hexagonal GaN, P_N-P_N complex, charge +1, spin 1/2, about Cs symmetry, nucleus: Ga with 3 N at 1.92 to 1.93 Å and 1 P at 2.24 Å, 2.24 Å from the atom with the most spin, mean of 2 alike by PBEsol on HSE06 geometries (remark: this charge is never the stable one; the isotropic part lacks core polarization) → Fermi contact term for ⁶⁹Ga -19.4 MHz, Ga-69 dipolar hyperfine constant A_dip (A∥ = A_iso + 2A_dip) -1.01 MHz